MS1 run on fergusonite LaNbO4 [C2/c], Au substituting for Nb, 1 in 4 (remark: doubtful: the cells may differ in a second way, such as a distortion that only some of them made, so their differences needn't come from the stated change) finished: substitution energy E_sub = 12.0 eV
r2SCAN meta-GGA run on La2Cu2O5 [Pbam], In substituting for Cu, 1 in 8 finished: substitution energy E_sub = -0.7 eV
DFT-LDA run on ZnC2O4 [P21/c], Hg substituting for Zn, 1 in 6 (remark: doubtful: it includes the strain energy of another functional's geometry) finished: substitution energy E_sub = 2.9 eV
r2SCAN meta-GGA run on YCu3Se3 [R-3, No. 148], Zn on the Cu site, 1 out of 12 finished: substitution energy E_sub = 1.0 eV
DFT (PBEsol) run on V3W5 [Im-3m], Mo substituting for W (next to 8 W), 1 in 20 finished: substitution energy E_sub = 0.0 eV
r2SCAN+D3(BJ) run on In2AlBSb4 [Pmm2, No. 25], Be on the B site, 1 out of 4 (remark: doubtful) finished: substitution energy E_sub = -1.5 eV
TM run on Y8Ge5Te [I-4, No. 82], Bi on the Ge site (site 1 of 2), 1 out of 10 (remark: doubtful: it includes the strain energy of another functional's geometry) finished: substitution energy E_sub = 0.4 eV
DFT (PBEsol) run on La5Ag4Al [P4/mmm, No. 123], Tl on the Al site, 1 out of 4 finished: substitution energy E_sub = -0.1 eV
r2SCAN+D3(BJ) run on orthorhombic RuB2, W on the Ru site, 1 out of 8 finished: substitution energy E_sub = -0.2 eV
r2SCAN meta-GGA run on ScNiGa4 [P21/m, No. 11], Pb on the Ga site (2-fold site), 1 out of 16 finished: substitution energy E_sub = 1.2 eV
HSE06+D3(BJ) run on Nb2Mo2S5Se3 [P1, No. 1], Sb on the Se site (site 1 of 3), 1 out of 6 (remark: doubtful: the cells may differ in a second way, such as a distortion that only some of them made, so their differences needn't come from the stated change) finished: substitution energy E_sub = 1.7 eV
r2SCAN+rVV10 run on SnGe3Si [Cm], Ga substituting for Ge (site 4 of 6), 1 in 18 (remark: doubtful) finished: substitution energy E_sub = 0.0 eV
MACE-MPA-0 (machine-learned potential) run on ordered Hf1.5Zr0.5Rh [P4mm, No. 99], Ti on the Hf site (next to 5 Hf, 4 Rh and 4 Zr), 1 out of 12 finished: substitution energy E_sub = 0.3 eV
r2SCAN+D3(BJ) run on Nb3B2 [P4/mbm, No. 127], Br on the B site, 1 out of 12 finished: substitution energy E_sub = 4.1 eV
MS0 run on TiWCr2N2 [P4mm], S substituting for N (next to 1 Cr, 1 Ti and 4 W), 1 in 8 (remark: doubtful: it includes the strain energy of another functional's geometry) finished: substitution energy E_sub = 3.6 eV
DFT-LDA run on InGa2P3 [Pmn21, No. 31], C on the P site (next to 1 Ga and 3 In), 1 out of 12 finished: substitution energy E_sub = 2.9 eV
HSE06 hybrid DFT run on CuCo2As2O8 [P-1, No. 2], P on the As site, 1 out of 8 (remark: doubtful: it includes the strain energy of another functional's geometry) finished: substitution energy E_sub = -3.9 eV
r2SCAN meta-GGA run on BaCa2MgSi2O8 [P-3, No. 147], Ag on the Ca site, 1 out of 6 finished: substitution energy E_sub = 7.8 eV
r2SCAN meta-GGA run on B1 CdS, Ti on the Cd site, 1 out of 27 (remark: doubtful) finished: substitution energy E_sub = -1.4 eV
DFT (PBEsol) run on MgAg2SnSe4 [I-4, No. 82], Pb on the Ag site (site 2 of 2), 1 out of 8 finished: substitution energy E_sub = 0.4 eV
HSE06 hybrid DFT run on β-K2SO4-type Ba2SiO4, Fe on the Si site, 1 out of 4 (remark: doubtful) finished: substitution energy E_sub = 6.0 eV
DFT (PBEsol) run on Pt3B [P6322, No. 182], Al on the B site, 1 out of 6 (remark: doubtful) finished: substitution energy E_sub = 1.4 eV
HSE06 hybrid DFT run on ordered GeS0.375Te0.625 [Pm, No. 6], Se on the Te site (site 1 of 5), 1 out of 10 (remark: doubtful: it includes the strain energy of another functional's geometry) finished: substitution energy E_sub = -0.2 eV
AM05 run on RbMgBi [P4/nmm, No. 129], Sb on the Bi site, 1 out of 8 finished: substitution energy E_sub = -0.3 eV
r2SCAN meta-GGA run on PuH3 [P63/mmc, No. 194], Hf on the Pu site, 1 out of 6 (remark: not the ground state) finished: substitution energy E_sub = 1.0 eV
r2SCAN meta-GGA run on Ca3LaTi4O12 [Pm, No. 6], Sc on the Ti site (site 2 of 2), 1 out of 8 finished: substitution energy E_sub = -1.1 eV
SevenNet-l3i5 (machine-learned potential) run on chalcopyrite CdGeP2, Sc on the Cd site, 1 out of 8 finished: substitution energy E_sub = -1.8 eV
r2SCAN meta-GGA run on Ti3WAl2 [P4/mmm, No. 123], Cr on the W site, 1 out of 4 finished: substitution energy E_sub = 0.4 eV
SevenNet-0 (machine-learned potential) run on VPt8 [I4/mmm, No. 139], Ge on the Pt site (next to 10 Pt and 2 V), 1 out of 24 finished: substitution energy E_sub = -0.8 eV
DFT (PBEsol) run on La2PdAu3Ge4 [P4mm, No. 99], In on the Au site (5-fold site), 1 out of 12 finished: substitution energy E_sub = 1.0 eV
BEEF-vdW run on PtN2 [Pa-3, No. 205], Ir on the Pt site, 1 out of 8 finished: substitution energy E_sub = 0.1 eV
SevenNet-0 (machine-learned potential) run on NaGaGeS4 [I-4, No. 82], Fe on the Ge site, 1 out of 4 finished: substitution energy E_sub = 1.1 eV